Computed values

LDA predicts that intermetallic Mg₃Ir₂Ag in P4/mmm has a calculated band-gap energy of 0.00 eV.
HSE06 predicts that Rb2VMnF6 in Fm-3m has a calculated band-gap energy of 3.55 eV.
rSCAN predicts that intermetallic Li₂PtIn in F4̄3m has a calculated band-gap energy of 0.00 eV.
HSE12 gives Ti₄C₃ (titanium carbide) in R3m a calculated band-gap energy of 0.00 eV.